[HSE06-D3(BJ)//r²SCAN+rVV10] α-cristobalite SiO2(101) at a single-silanol coverage of 4.9 groups/nm², etch step (*O)3Sn(OH) + HCl(g) → (*O)3SnCl + H2O(g) (HCl replacing OH; Sn in place of the reacting Si atom), computational cell spanning 1.63 nm² in the surface plane (remark: r2SCAN+rVV10 missed its lab check on barriers; a higher saddle may lie on the way; the saddle covers only a later part of the step): reaction barrier relative to the initial structure of the pathway = 0.19 eV, E(TS) − E(separated reactants) = -0.96 eV, overall energy barrier (largest increase from any state to a subsequent one, including desorption) = 0.59 eV
[ωB97M-V//r²SCAN+rVV10] AlN(0001) fully covered by NH2 and NH3 in a 3:1 ratio, one per top Al site, reaction N-H* + Hf(MeCp)2Me2 → N-Hf(MeCp)2Me* + CH4 (with that N pulled off the surface in the product's settled form, so that the unit has no bond to the surface; Hf(MeCp)2Me2 = dimethylbis(methylcyclopentadienyl)hafnium), cell footprint 1.00 nm² (remark: r2SCAN+rVV10 missed its lab check on barriers; the polar slab has an unscreened field; the saddle covers only part of the step): activation barrier from the adsorbed state = 2.32 eV, apparent barrier (transition state vs. separated reactants) = 1.49 eV
[HSE06-D3(BJ)//r²SCAN+rVV10] 4H-SiC(0001) with single-bilayer steps and hydrogen passivation everywhere but the reaction site, reaction C3H8(g) → CH(CH3)2* + H* (dissociative adsorption) at two neighbouring atoms of a step's edge (bare C and bare C), cell cross-section 2.62 nm² parallel to the surface (remark: r2SCAN+rVV10 missed its lab check on barriers; a spin crossing wasn't calculated): activation energy from the adsorbed state = 0.60 eV, apparent activation energy (TS relative to the separated reactants) = 0.26 eV, barrier for the reverse reaction = 2.60 eV, energetic span δE, max(E_j − E_i) with state j after state i = 0.60 eV
[r²SCAN+rVV10] Co (0001), bare, reaction Ru(C6H6)(chd) → C12H13Ru* + H* (by C-H scission; Ru(C6H6)(chd) = (benzene)(1,3-cyclohexadiene)ruthenium), cell footprint 0.84 nm² (remark: this method missed its lab check on barriers; a higher saddle may lie on the way; crowded by its periodic images; the adsorbed molecule has a nearly broken bond): activation barrier from the adsorbed state = 1.26 eV
[optB88-vdW//r²SCAN+rVV10] amorphous HfO2 with 6.7 OH per nm², reaction O-H* + Ru(cymene)(chd) → O-Ru(cymene)(chd·H)* (Ru(cymene)(chd) = (1,3-cyclohexadiene)(p-cymene)ruthenium), 1.19 nm² cell (remark: r2SCAN+rVV10 missed its lab check on barriers; a lower path may exist; one patch of a glass that a learned potential made): activation barrier from the adsorbed state = 1.12 eV, apparent barrier (transition state vs. separated reactants) = -0.48 eV
[r²SCAN+rVV10] bare amorphous InGaZnO4, etch step *In + *OH + HCl(g) → *In-Cl + H2O(g) (HCl turning OH into H2O, with its Cl going to In; once the site has reacted with 1 HCl), 1.16 nm² cell (remark: not checked against measurements; one patch of a glass that a learned potential made; the reference surface relaxed to a lower form): activation energy from the adsorbed state = 0.40 eV, energy of the transition state relative to the isolated reactants = -0.29 eV
[r²SCAN+rVV10] otherwise clean Si(001)-2×1, reaction AsH* → As* + H* (decomposition of an adsorbed fragment; the group's H moves to a surface Si atom that is two bonds from its site) bridging the two atoms of one dimer (Si and Si), 2.36 nm² cell (remark: this method missed its lab check on barriers; a spin crossing wasn't calculated; the path was followed in a higher electronic state): activation energy barrier (E_a) = 0.75 eV
[rev-vdW-DF2//r²SCAN+rVV10] a-Al2O3 with a surface OH coverage of 7.2 per nm², reaction triazole* → triazole at a full inhibitor layer of 1,2,4-triazole (bound by triazole + OH* → C2H2N3* + H2O; 2.7 per nm²), cell footprint 1.11 nm² (remark: r2SCAN+rVV10 missed its lab check on layers' densities and losses; one patch of a glass that a learned potential made; the saddle may be that of another motion; the slab has a lower form): kinetic barrier = 0.88 eV
[ωB97M-V//r²SCAN+rVV10 with a CCSD(T) cluster correction] H-terminated Si(001)-(2×1) except at the reaction site, reaction H2O(g) → OH* + H* (dissociative adsorption; OH goes to the Si atom and H to the Ge atom) at the two atoms of one dimer (bare Si and bare Ge), cell cross-section 2.36 nm² parallel to the surface (remark: r2SCAN+rVV10 missed its lab check on barriers): activation energy from the adsorbed state = 0.48 eV, apparent activation energy (TS relative to the separated reactants) = -0.28 eV, barrier for the reverse reaction = 2.15 eV
[rev-vdW-DF2//r²SCAN+rVV10] H-covered Ge(001)-2×1, reaction SiH2Cl2(g) + H* → SiH2Cl* + HCl(g) (exchange with a surface group; the two bonds swap partners) at a surface Ge atom, cell cross-section 2.56 nm² parallel to the surface (remark: not checked against measurements): activation energy from the adsorbed state = 1.53 eV, apparent activation energy (TS relative to the separated reactants) = 1.27 eV, reverse barrier height with respect to the products in their adsorbed state = 1.01 eV, overall energy barrier including desorption (largest rise from any state to a later one) = 1.53 eV
[ωB97M-V//r²SCAN+rVV10] fluorinated monoclinic ZrO2(-111), with 18.0 F per nm², ligand transfer F* + BCl3 → Cl* + BFCl2, which hands Cl to a top Zr atom (originally bonded to 5 F and 3 O; already with 2 Cl in place of as many F), 1.33 nm² cell (remark: r2SCAN+rVV10 missed its lab check on barriers; a surface atom is also pulled from its site; the starting surface has a lower form; the surface is metastable, as it has a lower form): activation energy from the adsorbed state = 0.97 eV, energy of the transition state relative to the isolated reactants = 0.42 eV, energy barrier of the back reaction from the adsorbed products = 0.70 eV, overall barrier including desorption (largest rise from any state to a later one) = 0.97 eV
[HSE06-D3(BJ)//r²SCAN+rVV10] Cu2O(100) with 5.6 bridging OH per nm² (a model of copper's native oxide), reaction O-H* + MoOCl4 → O-MoOCl3* + HCl, 1.43 nm² cell (remark: r2SCAN+rVV10 missed its lab check on barriers; a spin crossing wasn't calculated; an electron probably moves on adsorption; its electronic state is in doubt): activation barrier from the adsorbed state = 0.72 eV
[ωB97M-V//r²SCAN+rVV10 with a CCSD(T) cluster correction] Cl-covered Ge(001)-2×1, reaction H2(g) + Cl* → H* + HCl(g) (exchange with a surface group; the two bonds swap partners) at a surface Sn atom next to Ge, cell cross-section 2.56 nm² parallel to the surface (remark: not checked against measurements): activation energy from the adsorbed state = 1.98 eV, apparent activation energy (TS relative to the separated reactants) = 1.93 eV, reverse barrier height with respect to the products in their adsorbed state = 1.50 eV, overall energy barrier including desorption (largest rise from any state to a later one) = 1.98 eV
[r²SCAN+rVV10] W (110), bare, reaction MoO2Cl2 → MoO2Cl2* (between the inhibitors) at a full inhibitor layer of butylphosphonic acid (bound by BuPO3H2 → PC4H10O3* + ½ H2; 5.4 per nm²), less one molecule per cell,, cell footprint 1.48 nm² (remark: not checked against measurements; the adsorbed precursor is ionized, so this holds only at about one per cell; the inhibitors move aside, over an unknown barrier; the reference layer relaxed to a lower form; the top may be a constrained point on the way into the layer): activation barrier from the adsorbed state = 0.64 eV
[optB88-vdW//r²SCAN+rVV10] amorphous MoO3 with an OH density of 4.1 nm⁻², as a model of native Mo oxide, reaction aniline → NHPh* + H* (by N-H scission), cell footprint 1.46 nm² (remark: r2SCAN+rVV10 missed its lab check on barriers; a spin crossing wasn't calculated; an electron probably moves on adsorption; its electronic state is in doubt; one patch of a glass that a learned potential made; the adsorbed molecule is an ion; the path was followed in a higher electronic state): activation barrier from the adsorbed state = 1.38 eV
[ωB97M-V//r²SCAN+rVV10] OH-terminated amorphous Ta2O5 (4.7 OH/nm²), reaction O-Hf(NEtMe)3* + H2O → O-Hf(NEtMe)2(OH)* + HNEtMe (co-reactant's ligand exchange; following O-H* + Hf(NEtMe)4 → O-Hf(NEtMe)3* + HNEtMe; the grafted Hf is bonded to one O and one OH of the surface), cell cross-section 1.27 nm² parallel to the surface (remark: r2SCAN+rVV10 missed its lab check on barriers; a barrierless path may exist; a higher saddle may lie on the way; one patch of a glass that a learned potential made): activation energy from the adsorbed state = 0.59 eV, apparent activation energy (TS relative to the separated reactants) = -0.18 eV, reverse barrier height with respect to the products in their adsorbed state = 1.09 eV, overall energy barrier including desorption (largest rise from any state to a later one) = 1.06 eV
[HSE06-D3(BJ)//r²SCAN+rVV10] OH-covered bixbyite In2O3(111), bridging OH site density 3.4 per nm², reaction O-H* + In(acac)3 → O-In(acac)2* + Hacac (first ligand exchange), cell cross-section 1.78 nm² parallel to the surface (remark: r2SCAN+rVV10 missed its lab check on barriers; crowded by its periodic images): activation energy from the adsorbed state = 0.55 eV, apparent activation energy (TS relative to the separated reactants) = -1.52 eV, reverse barrier height with respect to the products in their adsorbed state = 0.27 eV
[HSE06-D3(BJ)//r²SCAN+rVV10] fluorinated wurtzite ZnO(10-10), with 11.9 F per nm², ligand transfer F* + HCl → Cl* + HF, which hands Cl to a top Zn atom (originally bonded to 4 F and 1 O), 1.34 nm² cell (remark: r2SCAN+rVV10 missed its lab check on barriers; the surface is metastable, as it has a lower form): activation energy from the adsorbed state = 0.11 eV, energy of the transition state relative to the isolated reactants = -0.22 eV, energy barrier of the back reaction from the adsorbed products = 0.30 eV
[optB88-vdW//r²SCAN+rVV10] a-TiO2 with a surface OH coverage of 4.1 per nm², reaction O-H* + Si(nPr)(OMe)3 → O-Si(nPr)(OMe)2* + MeOH (Si(nPr)(OMe)3 = trimethoxy(propyl)silane), cell footprint 1.46 nm² (remark: r2SCAN+rVV10 missed its lab check on barriers; one patch of a glass that a learned potential made; the saddle covers only part of the step; the saddle may be that of another motion): activation barrier from the adsorbed state = 0.57 eV, apparent barrier (transition state vs. separated reactants) = -0.92 eV
[r²SCAN+rVV10] Cu (111), bare, reaction RuO4 → RuO3* + O*, cell footprint 0.88 nm² (remark: this method missed its lab check on barriers; a higher saddle may lie on the way): activation barrier from the adsorbed state = 0.81 eV, apparent barrier (transition state vs. separated reactants) = -2.81 eV
[r²SCAN+rVV10] clean In0.5Ga0.5P (110), reaction PH3(g) → PH2* + H* (dissociative adsorption; PH2 goes to the Ga atom and H to the P atom) at two bonded surface atoms (bare Ga and bare P), cell cross-section 1.36 nm² parallel to the surface (remark: this method missed its lab check on barriers; one random arrangement of the alloy): activation energy from the adsorbed state = 1.19 eV, apparent activation energy (TS relative to the separated reactants) = 0.39 eV, barrier for the reverse reaction = 1.19 eV
[optB88-vdW//r²SCAN+rVV10] non-crystalline RuO2 skin on Ru(0001) carrying 3.8 OH groups per nm² (native oxide of ruthenium, modelled), reaction O-H* + Ru(tmm)(CO)3 → O-Ru(CO)3(tmm·H)* (Ru(tmm)(CO)3 = tricarbonyl(trimethylenemethane)ruthenium), cell footprint 1.57 nm² (remark: r2SCAN+rVV10 missed its lab check on barriers; a lower path may exist; includes a change of the surface's moments; its electronic state is in doubt; one patch of a glass that a learned potential made; the adsorbed molecule has a nearly broken bond): activation barrier from the adsorbed state = 0.60 eV
[rev-vdW-DF2//r²SCAN+rVV10] bare TiN(100), reaction HexSH → SH* + C6H13* (HexSH = hexanethiol), 1.16 nm² cell (remark: r2SCAN+rVV10 missed its lab check on barriers; crowded by its periodic images): activation barrier from the adsorbed state = 1.07 eV, apparent barrier (transition state vs. separated reactants) = -0.05 eV
[r²SCAN+rVV10] bare β-Si3N4(0001), reaction InMe3 → InMe2* + Me* (dissociative adsorption), calculated in a cell of 1.50 square nanometers (remark: this method missed its lab check on barriers; no saddle was found): activation barrier (from the start of the path) = 0.00 eV